Simulation summary

Within r²SCAN+rVV10, an N atom (bonded to 2 C and Si, and to Cu of the surface) of intact adsorbed SiH3(NMe2) on bare Cu(111) (coverage 1.14 per nm²) is found to have a d(N–C) of 1.47 angstrom, a d(N–Si) of 1.79 angstrom, a N–Cu(surf) bond length of 2.18 angstrom and a z − z(top heavy atom of the adsorbate-free surface) of 2.3 angstrom.
Within r²SCAN+rVV10, an N atom (bonded to 2 C and Ta, and to Al of the surface; one of 2 alike) of intact adsorbed Ta(NtBu)(NEt2)3 on bare alpha-Al2O3 (0001) (0.73 nm⁻² coverage) (remark: partly dissociated, with a bond stretched by over 18%) is found to have a d(N–C) of 1.48 angstrom, a d(N–Ta) of 2.37 angstrom, a N–Al(surf) bond length of 1.88 angstrom and a z − z(top heavy atom of the adsorbate-free surface) of 2.3 angstrom.
An N atom (in C8H24N4Ta; bonded to 2 C and Ta; one of 4 alike) of the adsorbed product of the step O-H* + Ta(NMe2)5 → O-Ta(NMe2)4* + HNMe2 on hydroxylated β-Ga2O3(010) surface with 5.8 terminal and 5.8 bridging OH groups per nm² (0.73 nm⁻² coverage) was studied in r²SCAN+rVV10 (remark: the product may have lower forms), where its d(N–C) equals 1.44 angstrom, its d(N–Ta) equals 2.04 angstrom and its z − z(top heavy atom of the adsorbate-free surface) equals 1.4 angstrom.
An N atom (in C4H13N2Si; bonded to 2 C and Si, and to Zn of the surface) of the adsorbed product of the step SiH(NMe2)3 → SiH(NMe2)2* + NMe2* on bare wurtzite ZnO(10-10) (coverage 0.75 per nm²) was studied in r²SCAN+rVV10 (remark: the product may have lower forms), where its d(N–C) equals 1.48 angstrom, its d(N–Si) equals 1.81 angstrom, its N–Zn(surf) bond length equals 2.07 angstrom and its z − z(top heavy atom of the adsorbate-free surface) equals 2.0 angstrom.
Within r²SCAN+rVV10, an N atom (bonded to 2 C and Hf; one of 4 alike) of intact adsorbed Hf(NEt2)4 on hydroxylated monoclinic HfO2(-111) surface (2.3 terminal OH/nm², 2.3 bridging OH/nm²) (0.57 nm⁻² coverage) (remark: at best metastable, as a reacted form is lower) is found to have a d(N–C) of 1.45 angstrom, a d(N–Hf) of 2.07 angstrom and a z − z(top heavy atom of the adsorbate-free surface) of 2.3 angstrom.
An N atom (bonded to 2 C and Zr) of intact adsorbed ZrCp(NMe2)3 on bare W(110) (coverage 0.88 per nm²) was studied in r²SCAN+rVV10 (remark: partly dissociated, with a bond stretched by over 18%), where its d(N–C) equals 1.45 angstrom, its d(N–Zr) equals 2.13 angstrom and its z − z(top heavy atom of the adsorbate-free surface) equals 4.7 angstrom.